r2SCAN+rVV10 gives the ligand transfer F* + In(CH3)3 → CH3* + InF(CH3)2, which hands CH3 to a top Sc atom (originally bonded to 5 F) on ScF3(100) surface at its five-coordinated site (A = 1.62 nm² per surface cell) (remark: not checked against measurements; the product has a lower form) a net reaction energy including product desorption, relative to the separated reactants of 1.92 eV.

RPBE//r2SCAN+rVV10 gives the etch step F(g) → F (on the site's own Ge), with the surface's Ge-Ge parted (the first reaction of F• near the Ge-Ge back bond of (*Ge)(*GeF)GeF2; once the site has reacted with 1 F2) on Ge(110) with one F on each top Ge atom (A = 1.36 nm² per surface cell) (remark: not checked against measurements) a product energy with respect to the separated reactants of -2.78 eV.

RPBE//rev-vdW-DF2 gives NH2* → NH* + H*, Al/Cu-terminated θ-CuAl2(101) (remark: not checked against measurements) a reaction energy with each species adsorbed separately of 0.12 eV.

optB88-vdW//rev-vdW-DF2 gives the reaction HCOOH* → COOH* + H* on Ru(10-15) precovered with 1.2 dmbd per nm² (1.69 nm² cell, dmbd: 2,3-dimethylbutadiene) (remark: not checked against measurements; an adsorbed state may be short-lived) a reaction energy with each species adsorbed separately of -0.61 eV.

rev-vdW-DF2 gives the reaction SiClI* → SiCl* + I* on Si/Ti-terminated C54-TiSi2(131) (axes a < b < c) (remark: not checked against measurements) a reaction energy with each species adsorbed separately of -0.03 eV.

rev-vdW-DF2 predicts that the reaction Hf(N(CH3)2)(NH3)(Cp)* → Hf(N(CH3)2)(Cp)* + NH3* on Hf/N-terminated HfN(100) (remark: this method puts whole depositions too far uphill) has a reaction energy with each species adsorbed separately of -0.89 eV.

rev-vdW-DF2//r2SCAN+rVV10 predicts that the ligand transfer F* + AlCl(CH3)2 → Cl* + AlF(CH3)2, which hands Cl to a top Ga atom (originally bonded to 3 F and 2 O) on surface-fluorinated β-Ga2O3(010), 11.6 F nm⁻² (A = 1.37 nm² per surface cell) (remark: not checked against measurements; the ligand ends on another atom; the surface is metastable, as it has a lower form) has an energy of the separated products relative to the most strongly bound state found of 2.17 eV.

r2SCAN+rVV10//rev-vdW-DF2 predicts that the reaction AlH2(N(CH3)2)* → AlH2* + N(CH3)2* on Al-terminated Ni2Al3(10-11) (remark: this method puts whole depositions too far uphill) has a reaction energy with each species adsorbed separately of 0.04 eV.